{"formula": "transition state for inward diffusion of Cl at Ti5Si3(0001) with mixed Si/Ti termination", "case": "Cl coverage 2.1 atoms/nm², between the most stable surface site and the most stable subsurface site up to 2.15 Å deep", "xc": "rev-vdW-DF2", "Cl height above the topmost atoms of the clean surface [Å]": 0.04, "nearest Cl–Ti separation [Å]": 2.23, "Bader net atomic charge Q(Cl) [e]": -0.87}